{"formula": "magnesium-containing Σ = 7 (321)[-111] symmetrical tilt boundary in body-centred cubic Mo", "case": "dopant on Mo site, 5.38 dopant atoms/nm²", "xc": "DFT-r2SCAN", "remark": "the solute changed the boundary's structure", "minimum Mg–Mg separation [Å]": 2.73, "minimum Mg-Mo internuclear distance [Å]": 2.78, "net Bader charge of the Mg solute atom [e]": 1.52, "Δδn (normal expansion, relative to clean GB) [Å]": 0.11}